r2SCAN predicts that YInAlN3 (P-3m1) (P-3m1 order with 0% unlike pairs) has a cell volume per atom of 11.8 A^3/atom.
PBE predicts that a sheet of In3GaSe3S (+0.75% biaxial strain in its plane) has an E_vac − E_CBM of 4.38 eV.
PBE gives HfSi3C4 (P-4m2, #115) a computed E_g (direct) of 0.924 eV.
HSE06@PBE gives SrY2SnO6 (R32, #155) a computed E_g (direct) of 2.954 eV.
PW91 predicts that a free-standing 2D crystal of gallium monosulfide (GaS) (at the lattice parameters of GaSe) has an ionization potential (IP) of 6.12 eV.
GW (G₀W₀@PBE) gives K3Sb (P63/mmc) a computed bandgap of 0.83 eV. In the lab, K3Sb (P63/mmc) shows a band gap of 1.1 eV (hexagonal, Na3As type, n-type).
PBE gives disodium disilicate (Na2Si2O5) (Ccc2, #37) (ε_biax = +0.5% in the (001) plane) (remark: doubtful) a harmonic average of the effective mass of holes over crystal directions of 3.934 m₀.
r2SCAN gives MnSe2O6 (P2_1/c, #14) a maximum local spin moment of 2.900 Bohr magnetons.
SevenNet-0 (machine-learned potential) gives lead zirconate titanate 50/50 (Pb2ZrTiO6) (Amm2, #38) (under 15 GPa pressure) a cell volume per atom of 12.7 A^3/atom.
PBE+D3(BJ) predicts that Ta4Se7S (Cm, #8) has a ⟨d⟩ from the Ta site to its 6 NNs of 2.581 Å.
PBEsol gives RhCo (P-6m2) (-1.2% biaxial strain in the (10-10) plane) a net magnetization of 1.14 μB/atom.
PBE+D3(BJ) predicts that 2H-tin(IV) sulfide (P-3m1, #164) (shear strain of +3.6% between the [1-100] and [0001] directions) has a nearest-neighbor distance averaged over all atoms of 2.576 Å, a d_min(S–first shell) of 2.576 Å and a longest S bond length in the first coordination shell of 2.588 Å.
r2SCAN gives HfZrSi2O8 (C222, #21) (at the lattice parameters of HfZrTi2O8) (remark: doubtful) an effective mass of electrons of 1.46 m₀.
LDA predicts that CaMgS2 (Fd-3m) (remark: doubtful: it includes the strain energy of another functional's geometry) has a ΔE_f of -2.04 eV per atom.
rigid-ion Morse (force field) predicts that SnGeSi2O8 (C2) (-2% uniaxial strain along [100]) has a strain energy per atom of 0.549 meV per atom and a uniaxial stress (+ tensile, − compressive) of -0.411 GPa.
PBE predicts that Li2SrFe2 (P6_3/mmc, #194) has a cell volume per atom of 19.2 A^3/atom.